Calculated properties

Formula  Space group  Case  Theory  Remark  A_iso(⁸⁹Y) [MHz]  A_dip(⁸⁹Y) (A∥ = A_iso + 2A_dip) [MHz]
cubic Y2O3  -  O_i, charge -1, spin 1/2, about C1 symmetry, nucleus: Y with 7 O at 2.29 to 2.40 Å, 2.36 Å from the atom with the most spin  PBEsol on HSE06 geometries  this charge is never the stable one; the isotropic part lacks core polarization  3.14  -0.34
beta-Si3N4  P63/m  Y on Si's site, charge +1, spin 1, about Cs symmetry, nucleus: Y with 7 N at 2.20 to 2.91 Å, part of the defect, 4.05 Å from the atom with the most spin  DD-PBE0 on HSE06 geometries  the isotropic part lacks core polarization  0.20  -0.08
monoclinic HfO2  -  Y_Hf, charge 0, spin 1/2, about C1 symmetry, nucleus: Y with 7 O at 2.16 to 2.37 Å, part of the defect, 2.37 Å from the atom with the most spin  r²SCAN on HSE06 geometries  a lower, rearranged state exists; the isotropic part lacks core polarization  2.92  -0.07